First-principles data

Calculations on a Hf atom (in Cl3Hf; bonded to 3 Cl, and to 2 O of the surface) of reacted HfCl4 (split into Cl3Hf (on Mo and O) and Cl (on Mo)) on Mo(110) with one threefold-site O atom per two top-layer Mo atoms (2×1 periodicity) (adsorption density 0.89 nm⁻²) with r²SCAN on r²SCAN+rVV10 geometries (remark: other products may be lower) yield a Bader charge of Hf (ground state) of 2.35 e, a Bader charge of Hf (with the core hole, counting its charge) of 2.18 e and an adsorbate's gain of Bader electrons with the core hole (which overstates the charge transfer) of 1.00.
Calculations on a C atom (bonded to H, 2 C and Mg; one of 4 alike) of intact adsorbed MgCp2 on clean (10-10)-oriented AlN surface (adsorption density 1.08 nm⁻²) with r²SCAN on r²SCAN+rVV10 geometries (remark: partly dissociated, with a bond stretched by over 18%) yield a Bader charge of C (ground state) of -0.21 e, a Bader charge of C (with the core hole, counting its charge) of -1.29 e, an adsorbate's gain of Bader electrons with the core hole (which overstates the charge transfer) of 0.20 and a range of the initial-state C 1s shifts over the like atoms (highest less lowest) of 0.17 eV.
With PBEsol ΔSCF on r²SCAN+rVV10 geometries, we obtain for a C atom (in a molecule with no bond to the surface; bonded to 2 O and C) of intact adsorbed tBuCOOH on amorphous SiO2 surface with OH at an areal density of 4.1 nm⁻² (adsorption density 0.69 nm⁻²) (remark: not checked against measurements; one small patch, and a learned potential made the glass; the surface is metastable, as it has a lower form; less sure, as electrons probably drifted into a level that the hole pulls down) a core-level C 1s binding-energy shift (relative to C bonded to 2 O and C in gaseous tBuCOOH) of 0.05 eV.
With r²SCAN + T-matrix and Boltzmann transport, we obtain for a Na(Si) center in beta-Si3N4 in P63/m (-3 charge state, 1 × 10²⁰ defects per cm³, excluding scattering by free carriers, isotropic average) (remark: this method missed its lab check on dopants that give free carriers; the defect's scattering is probably a little low; this method makes the pure crystal's conductivity far too high) an added thermal resistivity at 300 K of 10 m K/kW.
Calculations on rutile TiO2 with 2 Al for Ti and 1 O vacancy in 16 formula units (lowest arrangement found, (110) film at -2% biaxial strain, space group Fmm2) with HSE06 on r²SCAN+rVV10 geometries (remark: not checked against measurements; the rutile cell can't hold a distortion that may lower it; for one orientation of the dopants) yield a computed band gap of 3.6 eV.
Calculations on the reaction [C4H12NSi]* + Ru(EtCp)2 → EtCp* + [C4H12NSi]Ru(EtCp)* (Ru(EtCp)2 = bis(ethylcyclopentadienyl)ruthenium) at a full inhibitor layer of bis(dimethylamino)dimethylsilane (bound by SiMe2(NMe2)2 + H* → SiC4H12N* + C2H7N; 2.3 per nm²) on hydroxylated m-ZrO2(-111) surface (4.5 bridging OH/nm²) (lateral cell area 1.33 nm², under 10 Pa of gas) with transition-state theory on r²SCAN+rVV10 (remark: not checked against measurements; from a constrained structure, not a true saddle; the reference layer relaxed to a lower form; with estimated vibrations) yield a Arrhenius activation energy of the reaction from the adsorbed state (250 °C) of 5.64 eV, a log10 of the prefactor of the reaction from the adsorbed state in s⁻¹ (250 °C) of 12.5, a log10 of the rate constant of the reaction from the adsorbed state in s⁻¹ (250 °C) of -41.9 and a log10 of the reaction probability per collision (250 °C) of -55.6.
Calculations on Cl⁺ fragment ion production via e⁻ + MgCl(SH) → Mg(SH) + Cl⁺ + 2e⁻ in the gas phase with PBE0-D3(BJ)//ωB97X-D3(BJ) (remark: not checked against measurements) yield a thermochemical threshold energy at 0 K of 17.60 eV.
Calculations on CH3NH/Ru(10-15) with RPBE//rev-vdW-DF2 (remark: the same calculation in rev-vdW-DF2 missed its lab check) yield a formation energy (against CH4(g), NH3(g) and H2(g)) of 0.33 eV.
With GGA-PBEsol, we obtain for the band of the bend of GeH bonded to three Ge (8 modes per cell) on Ge(100)-(2×1) with coadsorbed SH and H (one pair per dimer, all SH along one edge of the dimer row) (simulation cell of 1.3 nm²) (remark: not checked against measurements) an infrared intensity (per cell, field normal to the surface) of 0.9 km/mol.
With rev-vdW-DF2, we obtain for C2H2(a) → 2 CH(a) over the Si/Ti-terminated Ti5Si3(0001) facet (remark: this method missed its lab check; the saddle has no imaginary mode on a rigid slab; the program warned about an electronic state; the barrier may be too low, as DFT didn't follow the whole path) an energy of the transition state relative to the gas-phase reactant of -2.52 eV.
Calculations on the breaking of the Si-O bond in Si(OCH3)2(CH2CH2CH3)-OCH3 with OH⁻ as the aqueous etching species (plus 3 explicit H2O, etchant conc. 1 M, proceeding associatively) with B3LYP-D4/C-PCM (remark: this method missed its lab check) yield a Gibbs energy rise at 25 °C (between the two points that set ωB97M-V's barrier) of 82.5 kJ/mol.
With r²SCAN + Landauer transport, we obtain for the hcp Ru(0001) / Sc-terminated C15 Al2Sc(111) junction (bottom-to-top order, commensurate at 4:1 surface unit cells, ≤0.6% strain, close-packed directions aligned) (remark: this method missed its lab check on sharp joins of pure metals; an idealized interface) a specific resistance of 2.52 fΩ m², a mean electron reflection probability (incident from the lower Ru) of 84.1 %, a mean electron reflection probability (incident from the upper Al2Sc) of 51.3 % and a Landauer conductance per area of 0.2682 ×10¹⁵ S/m².
With transition-state theory on r²SCAN+rVV10, we obtain for a single Ru adatom at a close-packed step of Cu(100) (remark: this method missed its lab check on barriers; the adatom is metastable, as it's lower once it enters or rearranges the surface) a rate per path of descending the step by a hop (25 °C) of 2.6e-10 s⁻¹, a rate per path of descending the step by a hop (100 °C) of 7.6e-06 s⁻¹, a rate per path of descending the step by a hop (250 °C) of 0.95 s⁻¹ and a rate per path of descending the step by a hop (400 °C) of 640 s⁻¹.
Calculations on [Mn(OH)2(H2O)3] dissolved in water (distorted trigonal bipyramidal, sextet) with B3LYP-D4/C-PCM with no outer waters yield a bond length from Mn to hydroxide of 2.006 Å, a shortest bond length from Mn to water of 2.251 Å and a longest bond length from Mn to water of 2.327 Å.
Calculations on a free-standing 1.64 nm diameter [100] nanowire of TaAs in I41md (42 atoms per repeat, as Ta21As21) with PBEsol on rescaled r²SCAN geometries (remark: partly reconstructed from the ideal cut; functionals differ widely on its moments; its moments gain little, and may vanish with more k-points) yield a density of states at the Fermi level of 0.546 states/(eV atom).
Calculations on Ca2Pt2Cd in Immm (r2SCAN-optimized geometry with lattice parameters a < b < c) with HSE06 yield a product ρλ of resistivity and mean free path (constant mean free path, along a) of 11.4 ×10⁻¹⁶ Ω m², a product ρλ of resistivity and mean free path (constant mean free path, along b) of 14.6 ×10⁻¹⁶ Ω m², a product ρλ of resistivity and mean free path (constant mean free path, along c) of 20.6 ×10⁻¹⁶ Ω m² and a product ρλ of resistivity and mean free path (constant mean free path, from the conductivity's mean over directions) of 14.7 ×10⁻¹⁶ Ω m².
Calculations on Zr2Zn in I4/mmm (r2SCAN-relaxed structure) with PBEsol + Boltzmann transport with a constant mean free path (remark: not checked against measurements; the lattice has imaginary phonons at 295 K in one or more functionals) yield a transverse orbital magnetoresistance Δρ/ρ (averaged over three axes, with field times mean free path at 100 T nm) of 0.82 %, a transverse orbital magnetoresistance Δρ/ρ (averaged over three axes, with field times mean free path at 1000 T nm) of 37 %, a longitudinal orbital magnetoresistance Δρ/ρ (averaged over three axes, with field times mean free path at 100 T nm) of 0.45 % and a longitudinal orbital magnetoresistance Δρ/ρ (averaged over three axes, with field times mean free path at 1000 T nm) of 18 %.
Calculations on an unsupported (110) film with a thickness of 0.38 nm, made of NiSi2 in Fm-3m (2 ML, T = 300 K, I ∥ [1-10]) with r²SCAN (remark: not checked against measurements) yield a ballistic conductance per width of 2.13 G₀/nm, a ballistic conductance per cross-sectional area of 0.434 ×10¹⁵ S/m², a ratio to the bulk's ballistic conductance per area of 0.787 and a ratio to the bulk's conductivity (at the same constant relaxation time) of 0.596.
With HSE06, we obtain for N-decorated O vacancy near the interface of amorphous HfO2 on amorphous In3GaZn2O8 (z = 0.0 Å into amorphous HfO2, with z = 0 at interface 2) (remark: one site in one model; includes a wider rearrangement of the stack; a lower structure may be missing; not checked against measurements) a passivation reaction energy (negative if exothermic) exchanging atoms with N2 molecules (Fermi level at mid-gap of amorphous In3GaZn2O8) of 2.28 eV and a passivation reaction energy (negative if exothermic) from NH3, releasing 3/2 H2 (Fermi level at mid-gap of amorphous In3GaZn2O8) of 3.40 eV.
With r²SCAN on HSE06 geometries, we obtain for Mn on Si's site in diamond cubic Si in Fd-3m (charge 0, spin 3/2, about C3v symmetry, nucleus: Mn with 4 Si at 2.42 to 2.48 Å, part of the defect and with the most spin) (remark: transition-metal guests' couplings missed their lab check; may be spin-contaminated; the orbital term is left out, and may be large) an isotropic ⁵⁵Mn hyperfine coupling a of 30.7 MHz and an axial ⁵⁵Mn hyperfine coupling b (A∥ = a + 2b) of 15.2 MHz.
With r²SCAN, we obtain for Cl-decorated O vacancy near the interface of amorphous Al2O3 on amorphous InGaZnO4 (z = 0.2 Å into amorphous InGaZnO4, with z = 0 at interface 1) (remark: one site in one model; shallow levels aren't counted) a stable charge across the gap of amorphous InGaZnO4 of 1 e.
With DD-PBE0 + transition-state theory with r²SCAN prefactors, we obtain for interstitial H in amorphous InGaZnO4 (168-atom sample no. 5) (remark: a learned potential made the glass; the activation energy is too high, to judge by measurements) an activation energy of the defect's diffusivity (charge +1, 100 to 400 °C) of 1.17 eV and a log10 of the diffusivity's Arrhenius prefactor in cm²/s (charge +1, 100 to 400 °C) of -2.0.
Calculations on a neutral Cr atom interacting with a neutral Ba atom in vacuum (lowest-energy state found, with respect to the isolated atoms) with scalar-relativistic PBE0 (remark: not checked against measurements) yield an interaction energy (0.3 Å apart) of 8311.6 eV, an interaction energy (0.35 Å apart) of 5618.4 eV, an interaction energy (0.4 Å apart) of 3957.5 eV, an interaction energy (0.45 Å apart) of 2841.9 eV, an interaction energy (0.5 Å apart) of 2040.0 eV and an interaction energy (0.6 Å apart) of 1098.8 eV.
Calculations on a shorted capacitor of polar (Pca21) ZrO2 (001) between Ti(0001) electrodes (8 cation planes thick, hcp Ti strained to fit the film, abrupt single-domain model, polarization counted from cubic fluorite) with RPBE on r²SCAN+rVV10 geometries (remark: not checked against measurements; the film became distorted at an interface) yield an out-of-plane electric field in the film (negative if it opposes the polarization) of -0.3 MV/cm.